Computed values

r²SCAN+rVV10 predicts that Na2Bi2PaSe6 (C2/m) has an effective mass m_n* for electrons 2° away from the a axis of 0.64 m_e, an electron m* (∥ b) of 1.1 m_e and a m_e* (2° from c*) of 5.2 m_e. r²SCAN+rVV10 gives HgV2O2F8 (#2) an effective mass m_n* for electrons 16° away from the a axis of 2.7 m_e and a conduction-band effective mass at 19° to the b direction of 4.8 m_e.